A silicon dopant on a hafnium site complexed with a niobium dopant on a hafnium site in monoclinic HfO₂ (net spin 1 μB at charge 0 and 2 μB at charge -1, in a metastable form at charge 0) was studied in DD-r²SCAN (remark: such values missed their lab check), where its Franck–Condon shift dFC in charge state 0, from the geometry of charge state -1 equals 0.94 eV, its Huang-Rhys parameter for charge state 0, from the relaxed geometry of charge state -1 equals 16, its 1D effective phonon energy ħΩ, charge 0, 0/-1 CCD equals 51 meV, its Franck–Condon shift dFC in charge state -1, from the geometry of charge state 0 equals 0.93 eV, its Huang-Rhys parameter for charge state -1, from the relaxed geometry of charge state 0 equals 17 and its 1D effective phonon energy ħΩ, charge -1, 0/-1 CCD equals 49 meV.
A carbon dopant on an oxygen site in tetragonal rutile SnO₂ (net spin 1 μB at charge +3 and 0 μB at charge +2) was studied in hybrid DFT (HSE06) (remark: it has rearranged away from the named sites; the same atoms are lower as another defect; such values missed their lab check), where its Franck–Condon shift dFC in charge state +3, from the geometry of charge state +2 equals 2.26 eV.
An iridium dopant on a zirconium site in monoclinic ZrO₂ (space group P2₁/c) (net spin 0 μB at charge -1 and 1 μB at charge -2) was studied in DFT (r2SCAN) (remark: a lower electronic state was found; one charge is never the lowest (negative U); from an extrapolated curve; such values missed their lab check), where its Franck–Condon shift dFC in charge state -2, from the geometry of charge state -1 equals 1.73 eV.
A vacant arsenic site complexed with a carbon dopant on an arsenic site in GaAs (net spin 1 μB at charge +1 and 0 μB at charge 0) was studied in DD-r²SCAN (remark: one charge is never the lowest (negative U); such values missed their lab check), where its Franck–Condon shift dFC in charge state 0, from the geometry of charge state +1 equals 0.66 eV.
Within HISS, Na on Zn's site next to a vacancy of O in wurtzite ZnO (space group P63mc) (net spin 0 μB at charge +1 and 1 μB at charge 0) (remark: one charge is never the lowest (negative U); such values missed their lab check) is found to have a Franck–Condon shift dFC in charge state +1, from the geometry of charge state 0 of 1.37 eV, a Huang-Rhys parameter for charge state +1, from the relaxed geometry of charge state 0 of 79, a 1D effective phonon energy ħΩ, charge +1, +1/0 CCD of 15 meV, a 1D effective phonon energy ħΩ, charge 0, +1/0 CCD of 17 meV and a full width at half maximum of the emission band at 0 K for hole capture at charge 0 of 0.44 eV.
Within DD-r²SCAN, the nitrogen interstitial in 3C-SiC (space group F-43m) (net spin 0 μB at charge +1 and 1 μB at charge 0) (remark: the spin is unsure; a lower electronic state was found; such values missed their lab check) is found to have a Franck–Condon shift dFC in charge state +1, from the geometry of charge state 0 of 0.43 eV, a Huang-Rhys parameter for charge state +1, from the relaxed geometry of charge state 0 of 5.3, a 1D effective phonon energy ħΩ, charge +1, +1/0 CCD of 76 meV, a Franck–Condon shift dFC in charge state 0, from the geometry of charge state +1 of 0.48 eV, a Huang-Rhys parameter for charge state 0, from the relaxed geometry of charge state +1 of 5.6 and a 1D effective phonon energy ħΩ, charge 0, +1/0 CCD of 81 meV.
A bismuth dopant on a gallium site in monoclinic Ga₂O₃ (on the Ga site with 6 O neighbours at a mean 2.00 Å, net spin 1 μB at charge +1 and 0 μB at charge 0) was studied in DFT (r2SCAN) (remark: such values missed their lab check), where its Franck–Condon shift dFC in charge state +1, from the geometry of charge state 0 equals 0.84 eV, its Huang-Rhys parameter for charge state +1, from the relaxed geometry of charge state 0 equals 18, its 1D effective phonon energy ħΩ, charge +1, +1/0 CCD equals 39 meV, its Franck–Condon shift dFC in charge state 0, from the geometry of charge state +1 equals 0.89 eV, its Huang-Rhys parameter for charge state 0, from the relaxed geometry of charge state +1 equals 19 and its 1D effective phonon energy ħΩ, charge 0, +1/0 CCD equals 39 meV.
Within hybrid DFT (HSE06), Ag on Al's site in wurtzite AlN (space group P63mc) (net spin 1 μB at charge -1 and 0 μB at charge -2) (remark: such values missed their lab check) is found to have a Franck–Condon shift dFC in charge state -1, from the geometry of charge state -2 of 0.62 eV, a Huang-Rhys parameter for charge state -1, from the relaxed geometry of charge state -2 of 14, a 1D effective phonon energy ħΩ, charge -1, -1/-2 CCD of 35 meV, a Franck–Condon shift dFC in charge state -2, from the geometry of charge state -1 of 0.67 eV, a Huang-Rhys parameter for charge state -2, from the relaxed geometry of charge state -1 of 17 and a 1D effective phonon energy ħΩ, charge -2, -1/-2 CCD of 32 meV.
Within hybrid DFT (HSE06), the hydrogen interstitial complexed with a carbon dopant on an oxygen site in sapphire (Al₂O₃) (net spin 1 μB at charge -2 and 0 μB at charge -3) (remark: one charge is never the lowest (negative U); the pair isn't bound at some charges; such values missed their lab check) is found to have a Franck–Condon shift dFC in charge state -2, from the geometry of charge state -3 of 2.25 eV, a Huang-Rhys parameter for charge state -2, from the relaxed geometry of charge state -3 of 40, a 1D effective phonon energy ħΩ, charge -2, -2/-3 CCD of 51 meV, a Franck–Condon shift dFC in charge state -3, from the geometry of charge state -2 of 2.42 eV, a Huang-Rhys parameter for charge state -3, from the relaxed geometry of charge state -2 of 43 and a 1D effective phonon energy ħΩ, charge -3, -2/-3 CCD of 51 meV.
Os on Ge's site in rutile GeO2 (space group P42/mnm) (net spin 3 μB at charge +1 and 2 μB at charge 0) was studied in DD-r²SCAN (remark: the spin is unsure; such values missed their lab check), where its Franck–Condon shift dFC in charge state +1, from the geometry of charge state 0 equals 0.75 eV, its Huang-Rhys parameter for charge state +1, from the relaxed geometry of charge state 0 equals 11, its 1D effective phonon energy ħΩ, charge +1, +1/0 CCD equals 61 meV, its Franck–Condon shift dFC in charge state 0, from the geometry of charge state +1 equals 0.76 eV, its Huang-Rhys parameter for charge state 0, from the relaxed geometry of charge state +1 equals 11 and its 1D effective phonon energy ħΩ, charge 0, +1/0 CCD equals 61 meV.
A zirconium dopant on an yttrium site in cubic Y₂O₃ (on the Y site with 6 O neighbours at a mean 2.28 Å, net spin 1 μB at charge 0 and 0 μB at charge -1, in a metastable form at charge -1) was studied in DD-r²SCAN (remark: a lower electronic state was found; such values missed their lab check), where its Franck–Condon shift dFC in charge state 0, from the geometry of charge state -1 equals 1.13 eV, its Huang-Rhys parameter for charge state 0, from the relaxed geometry of charge state -1 equals 38, its 1D effective phonon energy ħΩ, charge 0, 0/-1 CCD equals 25 meV, its Franck–Condon shift dFC in charge state -1, from the geometry of charge state 0 equals 1.07 eV, its Huang-Rhys parameter for charge state -1, from the relaxed geometry of charge state 0 equals 30 and its 1D effective phonon energy ħΩ, charge -1, 0/-1 CCD equals 30 meV.
A nitrogen dopant on an oxygen site in HfZrO₄ (space group Pc) (on the O site with 2 Hf + 1 Zr neighbours at a mean 2.11 Å, net spin 1 μB at charge 0 and 0 μB at charge -1, in a metastable form at charge -1) was studied in hybrid DFT (HSE06) (remark: one charge is never the lowest (negative U); such values missed their lab check), where its Franck–Condon shift dFC in charge state 0, from the geometry of charge state -1 equals 1.22 eV, its Huang-Rhys parameter for charge state 0, from the relaxed geometry of charge state -1 equals 33, its 1D effective phonon energy ħΩ, charge 0, 0/-1 CCD equals 31 meV, its Franck–Condon shift dFC in charge state -1, from the geometry of charge state 0 equals 1.23 eV, its Huang-Rhys parameter for charge state -1, from the relaxed geometry of charge state 0 equals 32 and its 1D effective phonon energy ħΩ, charge -1, 0/-1 CCD equals 33 meV.
The hydrogen interstitial complexed with a zirconium dopant on a silicon site in alpha-quartz SiO₂ (space group P3₂21) (net spin 0 μB at charge +1 and 1 μB at charge 0) was studied in hybrid DFT (HSE06) (remark: one charge is never the lowest (negative U); such values missed their lab check), where its Franck–Condon shift dFC in charge state +1, from the geometry of charge state 0 equals 1.40 eV, its Huang-Rhys parameter for charge state +1, from the relaxed geometry of charge state 0 equals 47, its 1D effective phonon energy ħΩ, charge +1, +1/0 CCD equals 24 meV, its Franck–Condon shift dFC in charge state 0, from the geometry of charge state +1 equals 1.39 eV, its Huang-Rhys parameter for charge state 0, from the relaxed geometry of charge state +1 equals 44 and its 1D effective phonon energy ħΩ, charge 0, +1/0 CCD equals 26 meV.
A nitrogen dopant on an oxygen site in A-La₂O₃ (net spin 0 μB at charge +1 and 1 μB at charge 0, in a metastable form at charge 0) was studied in DFT (r2SCAN) (remark: one charge is never the lowest (negative U); such values missed their lab check), where its Franck–Condon shift dFC in charge state +1, from the geometry of charge state 0 equals 1.01 eV, its Huang-Rhys parameter for charge state +1, from the relaxed geometry of charge state 0 equals 41, its 1D effective phonon energy ħΩ, charge +1, +1/0 CCD equals 19 meV and its 1D effective phonon energy ħΩ, charge 0, +1/0 CCD equals 19 meV.
A nitrogen dopant on an oxygen site in rhombohedral LaAlO₃ (net spin 1 μB at charge +2 and 2 μB at charge +1, in a metastable form at charge +1) was studied in HISS (remark: one charge is never the lowest (negative U); such values missed their lab check), where its Franck–Condon shift dFC in charge state +2, from the geometry of charge state +1 equals 1.63 eV, its Huang-Rhys parameter for charge state +2, from the relaxed geometry of charge state +1 equals 59, its 1D effective phonon energy ħΩ, charge +2, +2/+1 CCD equals 24 meV, its 1D effective phonon energy ħΩ, charge +1, +2/+1 CCD equals 24 meV and its full width at half maximum of the emission band at 0 K for hole capture at charge +1 equals 0.54 eV.
A copper dopant on a silicon site in zinc-blende SiGe (an ordered alloy, net spin 1 μB at charge 0 and 0 μB at charge -1) was studied in DD-r²SCAN (remark: the spin is unsure; a lower electronic state was found; from an extrapolated curve; such values missed their lab check), where its Franck–Condon shift dFC in charge state 0, from the geometry of charge state -1 equals 0.06 eV and its Huang-Rhys parameter for charge state 0, from the relaxed geometry of charge state -1 equals 6.8.
Substitutional titanium in cubic diamond (C) (net spin 1 μB at charge +1 and 0 μB at charge 0) was studied in hybrid DFT (HSE06) (remark: such values missed their lab check), where its Franck–Condon shift dFC in charge state +1, from the geometry of charge state 0 equals 0.23 eV, its Huang-Rhys parameter for charge state +1, from the relaxed geometry of charge state 0 equals 3.5, its 1D effective phonon energy ħΩ, charge +1, +1/0 CCD equals 66 meV, its Franck–Condon shift dFC in charge state 0, from the geometry of charge state +1 equals 0.27 eV, its Huang-Rhys parameter for charge state 0, from the relaxed geometry of charge state +1 equals 3.7 and its 1D effective phonon energy ħΩ, charge 0, +1/0 CCD equals 72 meV.
A vacant nitrogen site complexed with a magnesium dopant on a gallium site in GaN (net spin 0 μB at charge +2 and 1 μB at charge +1) was studied in DD-r²SCAN (remark: one charge is never the lowest (negative U); such values missed their lab check), where its Franck–Condon shift dFC in charge state +2, from the geometry of charge state +1 equals 0.89 eV, its Huang-Rhys parameter for charge state +2, from the relaxed geometry of charge state +1 equals 37, its 1D effective phonon energy ħΩ, charge +2, +2/+1 CCD equals 21 meV, its Franck–Condon shift dFC in charge state +1, from the geometry of charge state +2 equals 0.99 eV, its Huang-Rhys parameter for charge state +1, from the relaxed geometry of charge state +2 equals 38 and its 1D effective phonon energy ħΩ, charge +1, +2/+1 CCD equals 24 meV.
A vacant cadmium site in CdTe (net spin 0 μB at charge 0 and 1 μB at charge -1) was studied in DD-r²SCAN (remark: one charge is never the lowest (negative U); such values missed their lab check), where its Franck–Condon shift dFC in charge state -1, from the geometry of charge state 0 equals 1.54 eV.
Substitutional tellurium complexed with substitutional germanium in Si (net spin 1 μB at charge +1 and 0 μB at charge 0) was studied in DD-r²SCAN (remark: depends on the cell's size; such values missed their lab check), where its Franck–Condon shift dFC in charge state +1, from the geometry of charge state 0 equals 0.02 eV, its Huang-Rhys parameter for charge state +1, from the relaxed geometry of charge state 0 equals 0.56, its 1D effective phonon energy ħΩ, charge +1, +1/0 CCD equals 28 meV, its Franck–Condon shift dFC in charge state 0, from the geometry of charge state +1 equals 0.01 eV, its Huang-Rhys parameter for charge state 0, from the relaxed geometry of charge state +1 equals 0.54 and its 1D effective phonon energy ħΩ, charge 0, +1/0 CCD equals 27 meV.
A vacant aluminum site in AlAs (net spin 3 μB at charge 0 and 2 μB at charge -1) was studied in hybrid DFT (HSE06) (remark: the spin is unsure; such values missed their lab check), where its Franck–Condon shift dFC in charge state 0, from the geometry of charge state -1 equals 0.26 eV, its Huang-Rhys parameter for charge state 0, from the relaxed geometry of charge state -1 equals 21, its 1D effective phonon energy ħΩ, charge 0, 0/-1 CCD equals 11 meV, its Franck–Condon shift dFC in charge state -1, from the geometry of charge state 0 equals 0.30 eV, its Huang-Rhys parameter for charge state -1, from the relaxed geometry of charge state 0 equals 21 and its 1D effective phonon energy ħΩ, charge -1, 0/-1 CCD equals 14 meV.
A carbon dopant on a sulfur site in tungstenite (WS₂) (space group P6₃/mmc) (net spin 0 μB at charge 0 and 1 μB at charge -1) was studied in hybrid DFT (HSE06) (remark: such values missed their lab check), where its Franck–Condon shift dFC in charge state 0, from the geometry of charge state -1 equals 0.09 eV, its Huang-Rhys parameter for charge state 0, from the relaxed geometry of charge state -1 equals 3.1, its 1D effective phonon energy ħΩ, charge 0, 0/-1 CCD equals 29 meV, its Franck–Condon shift dFC in charge state -1, from the geometry of charge state 0 equals 0.10 eV, its Huang-Rhys parameter for charge state -1, from the relaxed geometry of charge state 0 equals 3.2 and its 1D effective phonon energy ħΩ, charge -1, 0/-1 CCD equals 33 meV.
A vacant nitrogen site complexed with an aluminum dopant on a silicon site in beta-Si₃N₄ (on the N site with 3 Si neighbours at a mean 1.73 Å, net spin 0 μB at charge 0 and 1 μB at charge -1) was studied in HISS (remark: such values missed their lab check), where its Franck–Condon shift dFC in charge state 0, from the geometry of charge state -1 equals 1.15 eV, its Huang-Rhys parameter for charge state 0, from the relaxed geometry of charge state -1 equals 33, its 1D effective phonon energy ħΩ, charge 0, 0/-1 CCD equals 30 meV, its Franck–Condon shift dFC in charge state -1, from the geometry of charge state 0 equals 1.27 eV, its Huang-Rhys parameter for charge state -1, from the relaxed geometry of charge state 0 equals 30 and its 1D effective phonon energy ħΩ, charge -1, 0/-1 CCD equals 38 meV.
A scandium dopant on a cerium site in ceria (CeO₂) (net spin 2 μB at charge +1 and 1 μB at charge 0) was studied in HISS (remark: the same atoms are lower as another defect; such values missed their lab check), where its Franck–Condon shift dFC in charge state +1, from the geometry of charge state 0 equals 1.01 eV, its Huang-Rhys parameter for charge state +1, from the relaxed geometry of charge state 0 equals 30, its 1D effective phonon energy ħΩ, charge +1, +1/0 CCD equals 30 meV, its Franck–Condon shift dFC in charge state 0, from the geometry of charge state +1 equals 1.57 eV, its Huang-Rhys parameter for charge state 0, from the relaxed geometry of charge state +1 equals 48 and its 1D effective phonon energy ħΩ, charge 0, +1/0 CCD equals 31 meV.
Within hybrid DFT (HSE06), the fluorine interstitial complexed with a lithium dopant on a zinc site in InGaZnO₄ (space group P2/m) (with its cations ordered, net spin 4 μB at charge +2 and 3 μB at charge +1) (remark: the same atoms are lower as another defect; from an extrapolated curve; such values missed their lab check) is found to have a Franck–Condon shift dFC in charge state +2, from the geometry of charge state +1 of 0.79 eV and a Huang-Rhys parameter for charge state +2, from the relaxed geometry of charge state +1 of 26.
A chlorine dopant on a tellurium site in ZnTe (net spin 1 μB at charge 0 and 0 μB at charge -1) was studied in HISS (remark: one charge is never the lowest (negative U); from an extrapolated curve; such values missed their lab check), where its Franck–Condon shift dFC in charge state -1, from the geometry of charge state 0 equals 1.67 eV.
Within DFT (r2SCAN), Cr on Si's site in Si2N2O (space group Cmc21) (net spin 1 μB at charge +1 and 2 μB at charge 0) (remark: such values missed their lab check) is found to have a Franck–Condon shift dFC in charge state +1, from the geometry of charge state 0 of 0.69 eV, a Huang-Rhys parameter for charge state +1, from the relaxed geometry of charge state 0 of 9.9, a 1D effective phonon energy ħΩ, charge +1, +1/0 CCD of 55 meV, a Franck–Condon shift dFC in charge state 0, from the geometry of charge state +1 of 0.76 eV, a Huang-Rhys parameter for charge state 0, from the relaxed geometry of charge state +1 of 11 and a 1D effective phonon energy ħΩ, charge 0, +1/0 CCD of 57 meV.
A copper dopant on a hafnium site in zircon-type HfSiO₄ (net spin 2 μB at charge -1 and 1 μB at charge -2) was studied in DD-r²SCAN (remark: such values missed their lab check), where its Franck–Condon shift dFC in charge state -1, from the geometry of charge state -2 equals 1.22 eV, its Huang-Rhys parameter for charge state -1, from the relaxed geometry of charge state -2 equals 27, its 1D effective phonon energy ħΩ, charge -1, -1/-2 CCD equals 38 meV, its Franck–Condon shift dFC in charge state -2, from the geometry of charge state -1 equals 1.26 eV, its Huang-Rhys parameter for charge state -2, from the relaxed geometry of charge state -1 equals 41 and its 1D effective phonon energy ħΩ, charge -2, -1/-2 CCD equals 25 meV.
Within hybrid DFT (HSE06), a titanium dopant on a tungsten site in 2H-WSe₂ (net spin 1 μB at charge -1 and 0 μB at charge -2) (remark: an unsure charge correction; such values missed their lab check) is found to have a Franck–Condon shift dFC in charge state -1, from the geometry of charge state -2 of 0.03 eV, a Huang-Rhys parameter for charge state -1, from the relaxed geometry of charge state -2 of 1.7, a 1D effective phonon energy ħΩ, charge -1, -1/-2 CCD of 16 meV, a Franck–Condon shift dFC in charge state -2, from the geometry of charge state -1 of 0.05 eV, a Huang-Rhys parameter for charge state -2, from the relaxed geometry of charge state -1 of 2.7 and a 1D effective phonon energy ħΩ, charge -2, -1/-2 CCD of 18 meV.
A niobium dopant on a magnesium site in MgO (net spin 1 μB at charge +2 and 2 μB at charge +1) was studied in DD-r²SCAN (remark: such values missed their lab check), where its Franck–Condon shift dFC in charge state +2, from the geometry of charge state +1 equals 1.34 eV, its Huang-Rhys parameter for charge state +2, from the relaxed geometry of charge state +1 equals 16, its 1D effective phonon energy ħΩ, charge +2, +2/+1 CCD equals 82 meV, its Franck–Condon shift dFC in charge state +1, from the geometry of charge state +2 equals 1.38 eV, its Huang-Rhys parameter for charge state +1, from the relaxed geometry of charge state +2 equals 17 and its 1D effective phonon energy ħΩ, charge +1, +2/+1 CCD equals 80 meV.
Within HISS, a nitrogen-on-boron antisite in BN (space group F-43m) (net spin 1 μB at charge -1 and 0 μB at charge -2, in a metastable form at charge -2) (remark: such values missed their lab check) is found to have a Franck–Condon shift dFC in charge state -1, from the geometry of charge state -2 of 0.81 eV, a Huang-Rhys parameter for charge state -1, from the relaxed geometry of charge state -2 of 8.3, a 1D effective phonon energy ħΩ, charge -1, -1/-2 CCD of 90 meV, a Franck–Condon shift dFC in charge state -2, from the geometry of charge state -1 of 1.00 eV, a Huang-Rhys parameter for charge state -2, from the relaxed geometry of charge state -1 of 9.9 and a 1D effective phonon energy ħΩ, charge -2, -1/-2 CCD of 95 meV.